First-principles data

crystal & symmetry & system & method & remark & result & experimental value \\
\hline
CrLiS$_2$ & #12 & - & GGA-PBEsol & - & a 5.828 angstrom; cell parameter along the b axis 3.448 angstrom; lattice parameter c 5.984 angstrom & - \\
(111) δ-titanium dihydride surface & - & t$_{film}$ = 10.2 Å & GGA-PBE & - & vacuum work function 4.2 eV & - \\
TiZrSe$_4$ & - & point defect Nb$_{Ti}$ in a sheet, 25% Nb substitution & GGA-PBE & doubtful: the average over energy may be far from the value at the Fermi level itself, and can even change the other way & density of states within about 0.4 eV of the Fermi energy 0.286 states/eV per atom & - \\
(110) zincblende boron monophosphide surface & #216 & t$_{film}$ = 6.4 Å & GGA-PBEsol & - & surface energy γ 2.2 J m-2 & - \\
rocksalt scandium mononitride & #225 & neutral point defect V$_{Sc}$, supercell size: 32 atoms, chemical potential limit: Sc-rich & LDA & doubtful: it includes the strain energy of another functional's geometry & formation enthalpy 10.2 eV & - \\
TaNb & P21/m & (100) surface, 8.4 Å film & vdW-DF-C09 & - & density of states within about 0.2 eV of the Fermi energy 1.240 states/eV per atom & - \\
Ca$_2$Sr$_2$Sb$_2$O & #44 & neutral point defect V$_{Sr}$ (10-fold site), 35-atom host supercell & GGA-PBE & doubtful: the moment doesn't fit the electron count, so bands are partly filled on this k-mesh & calculated largest eigenvalue gap in the neighborhood of the Fermi level 1.053 eV; calculated energy gap between occupied and unoccupied states 0.000 eV & - \\
Hg6SeTe5 & Cm & (010) surface, 13.7 Å film & LDA & - & valence band maximum below the vacuum level 5.0 eV & - \\
NiPdGeSi & #25 & point defect Cu$_{Ni}$, 25% Cu substitution & GGA-PBEsol & - & density of states within about 0.4 eV of the Fermi energy 0.352 states/eV per atom & - \\
(100) In$_5$P$_4$As surface & #44 & t$_{film}$ = 4.2 Å & GGA-PBE & - & CBM depth below vacuum 3.6 eV & - \\
NbTi$_4$C$_2$N$_3$ & #160 & point defect O$_{N}$ (site 1 of 3), 8.33% O substitution & r²SCAN & - & density of states within about 0.4 eV of the Fermi energy 0.361 states/eV per atom & - \\
GaAlN$_2$ & #156 & neutral point defect Al$_{Ga}$, 36-atom host supercell & LDA & - & average outward movement of the atoms coordinating the defect site -0.043 angstrom; greatest distance moved by any host atom 0.051 angstrom & - \\
(001) Ni$_2$GeSi surface & #4 & t$_{film}$ = 9.4 Å & GGA-PBE & - & vacuum work function 4.5 eV & - \\
MoW$_2$S$_4$Se$_2$ & - & atomically thin sheet & GGA-PBEsol & doubtful & valence band maximum below the vacuum level 5.8 eV & - \\
beta-carborundum & - & point defect Sb$_{Si}$, substituted fraction x = 1/27 & LDA & - & a 4.362 angstrom; mean dopant-site bond length (CN = 4) 2.056 angstrom; atomic volume change ΔΩ/Ω$_0$ 1.563 % & - \\
Al4TeSeS2 & - & 2D form & PBEsol+D3(BJ) & doubtful & valence band maximum below the vacuum level 5.5 eV & - \\
GaIn$_3$P$_2$As$_2$ & #115 & point defect Si$_{Ga}$, substituted fraction x = 1/4 & PBE+D3 & doubtful: it includes the strain energy of another functional's geometry & substitution energy E$_{sub}$ 1.1 eV & - \\
TlZr$_3$ & #223 & point defect Bi$_{Tl}$, substituted fraction x = 1/8 & GGA-PBEsol & - & density of states within about 0.4 eV of the Fermi energy 1.050 states/eV per atom & - \\
(110) K$_2$BrI surface & #123 & t$_{film}$ = 14.8 Å & HSE & - & calculated E$_{gap}$ 4.3 eV & - \\
antifluorite Na2S & Fm-3m & - & GGA-PBEsol & - & calculated largest eigenvalue gap in the neighborhood of the Fermi level 2.434 eV; calculated energy gap between occupied and unoccupied states 2.434 eV & - \\
SnPt3S2Se6 & P3m1 & neutral S vacancy (next to 3 Sn), 36-atom cell, from the pure elements & optB88-vdW & doubtful: it includes the strain energy of another functional's geometry & formation enthalpy 1.3 eV & - \\
Zn$_5$S$_2$Te$_3$ & #8 & - & HSE06@PBE & - & calculated largest eigenvalue gap in the neighborhood of the Fermi level 1.158 eV; calculated energy gap between occupied and unoccupied states 1.158 eV & - \\
BiSbIBr$_5$ & - & atomically thin sheet & GGA-PBE & - & heat of formation -0.8 eV/atom & - \\
(001) ruthenium metal surface & #225 & t$_{film}$ = 9.4 Å & PET-OMat-S (machine-learned potential) & - & surface energy γ 3.0 J m-2 & - \\
WMoCuAl5 & P4/mmm & neutral Cu-on-Al antisite (next to 8 Al and 4 W), 32-atom cell, from the pure elements & GGA-PBE & - & formation enthalpy 0.8 eV & - \\
(010) Al$_6$FeMo surface & #12 & t$_{film}$ = 3.6 Å & GGA-PBEsol & doubtful & vacuum work function 3.9 eV & - \\
wurtzite ZnS & P63mc & (11-20) surface, 5.8 Å film & vdW-DF2 & - & valence band maximum below the vacuum level 6.6 eV & ZnS (phase not stated): ionisation energy = 7.5 eV \\
4H-germanium & - & point defect Ga$_{Ge}$ (site 2 of 2), 3.12% Ga substitution & GGA-PBE & - & a 4.069 angstrom; lattice parameter c 13.38 angstrom; mean dopant-site bond length (CN = 4) 2.478 angstrom; atomic volume change ΔΩ/Ω$_0$ 0.056 % & - \\
(110) Cu$_2$SrN$_2$ surface & #10 & t$_{film}$ = 12.5 Å & PBE+D4 & - & density of states within about 0.2 eV of the Fermi energy 0.726 states/eV per atom & - \\
Al$_2$Ga$_2$Sc$_3$Hf & #12 & - & GGA-PBE & doubtful: the cell and its end members may not have kept one structure & Sc$_2$GaAl–Hf$_2$GaAl mixing energy (Cmmm endmembers as reference) 17.36 meV/atom & - \\
(001) SiGe surface & #15 & H-capped slab of thickness 7.2 Å & r²SCAN & - & valence band maximum below the vacuum level 4.7 eV & - \\
PdPtGe$_2$ & #31 & - & GGA-PBEsol & - & heat of formation -0.5 eV/atom & - \\